Calculated properties

compound & symmetry & case & method & remark & result \\
\hline
HfRhGa & P-62m & - & OFR2 & doubtful & density of electronic states g(E) within roughly 0.2 eV on either side of the Fermi level 0.586 states/eV per atom \\
MgVO$_{3}$ & Cmcm, orthorhombic & -3% (010) biaxial strain, out-of-plane dimension fixed & HSE06+BSE & - & electron–hole binding energy of the lowest direct excitonic state 3.227 eV; lowest bright exciton energy 2.754 eV \\
Ba4AgAu2Bi & R-3m & on the lattice of Ca4AgAu2Bi & HSE06 & - & calculated bandgap energy 0.00 eV \\
cubic double perovskite strontium aluminum niobate & - & +2.25% (111) biaxial strain, out-of-plane dimension fixed & PBEsol & doubtful: the result may have an error that comes from the set-up or the analysis & directionally averaged hole effective mass (harmonic mean) 1.240 m_e \\
Sr$_{2}$MgSe$_{3}$ & P$\bar{3}$m1, trigonal & - & r2SCAN & - & directionally averaged hole effective mass (harmonic mean) 0.444 m_e; G$_{Hill}$ 28.53 GPa; Young's modulus (Voigt–Reuss–Hill average) 72.04 GPa; C$_{11}$ 82.33 GPa; C$_{12}$ 35.08 GPa \\
carbon disulfide (CS$_{2}$) & P4$_{2}$/mnm, tetragonal & (001) biaxial strain, ε = +0.75% & HSE06+D3 & - & lowest zone-center optical phonon frequency (negative if imaginary) 36.77 1/cm \\
ZrTiSn$_{2}$Se$_{2}$ & P4mm, tetragonal & - & r2SCAN & - & lattice parameter along the a axis 3.935 Å; lattice constant c 8.236 Å; calculated density 6.960 g/cc; average nearest-neighbor distance ⟨d$_{NN}$⟩ 2.778 Å; smallest first-neighbour distance of titanium 2.742 Å; largest Ti–ligand distance in the first coordination shell 2.984 Å \\
Au3AsS4 & Pmn21 & - & HSE06 & doubtful: it relaxed to a cell whose proportions differ from the given one's by over 8% & cell volume per atom 28.5 Å³ per atom \\
Ca$_{2}$CrVO$_{6}$ & C2/m, monoclinic & lattice fixed to that of Ca$_{2}$CrTaO$_{6}$ & r2SCAN & - & average nearest-neighbor distance ⟨d$_{NN}$⟩ 2.022 Å; mean bond length between the V site and its 6 nearest neighbours 1.912 Å \\
In$_{3}$Ag$_{2}$Co$_{2}$Sb$_{3}$ & P3m1, trigonal & -1.2% [1$\bar{1}$00] uniaxial strain & PET-OMat-S (machine-learned potential) & - & cell volume per atom 21.9 Å³ per atom \\
Hf$_{5}$Zn & P4/mmm, tetragonal & - & MACE-MPA-0 (machine-learned potential) & without LO-TO splitting & top zone-centre optical mode 148 1/cm \\
GaIn4AsSb4 & R3m & - & r2SCAN & - & lattice parameter along the a axis 4.525 Å; lattice constant c 55.46 Å; calculated density 5.526 g/cc; average nearest-neighbor distance ⟨d$_{NN}$⟩ 2.744 Å; smallest first-neighbour distance of indium 2.650 Å; largest In–ligand distance in the first coordination shell 2.829 Å \\